SOGGA gives the (100) surface of Co4Ni5 (I4/mmm) (3.7 Å film) a D(E) averaged from about 0.2 eV below to about 0.2 eV above EF of 1.452 states/eV per atom, a spin polarisation near the Fermi level of -77.61 % and a maximum atom-resolved spin moment of 1.936 μB.

r²SCAN gives WMo2Ru3 (P-6m2) a length of lattice vector a of 2.757 Å, a cell parameter along the c axis of 13.30 Å, a crystal density of 12.88 g/cm³, a mean distance to the closest neighbouring atom of 2.724 Å and a closest atom–atom distance of 2.720 Å.

GGA-PBEsol predicts that a Ni atom occupying a Fe lattice site in cubic FeIr₃ (Pm-3m, #221) (1 in 8) (remark: doubtful) has a D(E) averaged from about 0.4 eV below to about 0.4 eV above EF of 1.165 states/eV per atom, a spin polarisation near the Fermi level of 10.58 %, a net spin magnetic moment per cell of 6.494 μB and a maximum atom-resolved spin moment of 2.428 μB.

HSE gives a neutral O monovacancy in cubic BaSrCaFeO₆ (F-43m, #216) (30-atom cell) a net spin magnetic moment per cell of 10 μB and a maximum atom-resolved spin moment of 2.740 μB.

GGA-PBEsol predicts that the (101) face of tetragonal YScAs (P4/nmm, #129) (10.8 Å film) has a work function Φ of 2.9 eV.

HSE predicts that neutral antisite Sc on the Rh sublattice in tetragonal ScRh₂Si (I4/mmm, #139) (32-atom cell) has a D(E) averaged from about 0.4 eV below to about 0.4 eV above EF of 0.258 states/eV per atom.

HSE03 predicts that the (001) face of orthorhombic Pd₆CuAl₂ (Fmmm, #69) (12.1 Å film) has a D(E) averaged from about 0.2 eV below to about 0.2 eV above EF of 0.232 states/eV per atom.

PET-OMat-S (machine-learned potential) predicts that a neutral Cu vacancy (next to 4 Ag, 6 Cu and 2 Ni) in NiAgCu6 (Pm) (32-atom cell, from the pure elements) has a formation energy of 0.7 eV.

HISS predicts that the (010) surface of In5N2P3 (Cm) (5.8 Å film) has an electron affinity of 4.1 eV.

r²SCAN gives a neutral Ge monovacancy in monoclinic AgGeTaO₅ (C2/c, #15) (32-atom cell) a mean outward NN displacement Δr around the defect of 0.200 Å and a greatest distance moved by any host atom of 2.231 Å.

DFT-LDA gives the (010) surface of Ru4Ni (Immm) (7.4 Å film) a D(E) averaged from about 0.2 eV below to about 0.2 eV above EF of 1.403 states/eV per atom.

r²SCAN gives the (001) face of monoclinic Ta₃Nb₈ (C2/m, #12) (18.6 Å film) a γ_surf of 2.7 J/m^2.

GGA-PBEsol predicts that monoclinic ordered Zn₀.₇₅Hg₀.₂₅Se (Cm, #8) has a bulk elastic modulus of 60 GPa.

GGA-PBEsol gives monoclinic Ba₅Bi₂O₂ (C2/m, #12) a polycrystalline shear wave velocity of 1.407 km s⁻¹ and a Debye temperature (elastic) of 145.3 K.

HSEsol predicts that orthorhombic Y₄BSe₂S (Cmmm, #65) has a V/N of 22 A^3/atom.

HSE predicts that orthorhombic B₃N₂P (C222, #21) has a length of lattice vector a of 3.944 Å, a b of 11.78 Å and a cell parameter along the c axis of 3.946 Å.